HSE12s gives Rh7Ni5 (Pmm2) a calculated E_gap of 0.00 eV.